First-principles data

According to r²SCAN+rVV10, C5H7N3OS (P-1, No. 2) has an electrons per atom (filled shells, N 2p) of 3.5, a band centre from the valence band top (filled shells, N 2p) of -3.59 eV, an electrons per atom (filled shells, S 3p) of 3.9 and a band centre from the valence band top (filled shells, S 3p) of -2.61 eV.

According to DFT (r2SCAN), AlCu3La3 (Cmcm, No. 63) has an electrons per atom (filled shells, La 5d) of 2.3, a band centre from the Fermi level (filled shells, La 5d) of -1.77 eV, an electrons per atom (filled shells, La 4f) of 0.2, a band centre from the Fermi level (filled shells, La 4f) of -1.47 eV, an electrons per atom (filled shells, Cu 3d) of 9.7 and a band centre from the Fermi level (filled shells, Cu 3d) of -3.26 eV.